Simulation summary

Within ωB97M-V//ωB97X-D3(BJ), gaseous TeMe(NHMe) (name: methyl(methylamido)tellurium) (remark: not checked against measurements; the ion is at best metastable) is found to have an adiabatic electron affinity of -0.02 eV.
gaseous PF3 (name: phosphorus trifluoride) was studied in PBE0-D3(BJ)//ωB97X-D3(BJ) (remark: not checked against measurements; the ion is at best metastable), where its adiabatic electron affinity equals -0.21 eV and its anion vertical detachment energy equals 2.51 eV.
Within PBE0-D3(BJ)//ωB97X-D3(BJ), gaseous SiEt2Cl (name: chlorodiethylsilicon) (remark: this method's mean absolute error is over its lab check's limit) is found to have an adiabatic electron affinity of 1.45 eV.
gaseous Mo(NtBu)Br2 (name: dibromo(tert-butylimido)molybdenum) was studied in r²SCAN-D4//ωB97X-D3(BJ) (remark: not checked against measurements; a ground state's spin is unsure), where its adiabatic electron affinity equals 1.54 eV and its anion vertical detachment energy equals 2.13 eV.
gaseous Ni(NH2) (name: amidonickel) was studied in B2GP-PLYP-D3(BJ)//ωB97X-D3(BJ) (remark: not checked against measurements; spin-contaminated; an electronic state is unsure; a ground state's spin is unsure), where its adiabatic electron affinity equals 1.05 eV.
Within PBE0-D3(BJ)//ωB97X-D3(BJ), gaseous InCl3(CO) (name: carbonyltrichloroindium) (remark: not checked against measurements; the ion is at best metastable) is found to have an adiabatic electron affinity of 2.20 eV and an anion vertical detachment energy of 3.25 eV.
gaseous YCp3 (name: tris(cyclopentadienyl)yttrium) was studied in PBE0-D3(BJ)//ωB97X-D3(BJ) (remark: not checked against measurements; more diffuse functions might bind the anion more), where its adiabatic electron affinity equals 0.35 eV and its anion vertical detachment energy equals 0.30 eV.
gaseous Y(OH)3 (name: trihydroxoyttrium) was studied in ωB97M-V//ωB97X-D3(BJ) (remark: not checked against measurements; a structure keeps a stray imaginary mode), where its adiabatic electron affinity equals 0.21 eV and its anion vertical detachment energy equals 0.37 eV.
Within PBE0-D3(BJ)//ωB97X-D3(BJ), gaseous Zr(NHMe)4 (name: tetrakis(methylamido)zirconium) (remark: not checked against measurements; more diffuse functions might bind the anion more; the ion is at best metastable) is found to have an adiabatic electron affinity of -0.48 eV and an anion vertical detachment energy of 0.26 eV.
gaseous TePh (name: phenyltellurium) was studied in ωB97M-V//ωB97X-D3(BJ) (remark: not checked against measurements), where its adiabatic electron affinity equals 2.03 eV.
Within r²SCAN-D4//ωB97X-D3(BJ), gaseous SiF3(Me-amd) (name: (N,N'-dimethylacetamidinato)trifluorosilane) (remark: not checked against measurements; the ion is at best metastable; a dipole-bound anion wouldn't show in this basis) is found to have an adiabatic electron affinity of 0.05 eV.
Within B2GP-PLYP-D3(BJ)//ωB97X-D3(BJ), gaseous Nb(NH2)3 (name: triamidoniobium) (remark: not checked against measurements; a ground state's spin is unsure) is found to have an adiabatic electron affinity of 0.14 eV and an anion vertical detachment energy of 0.72 eV.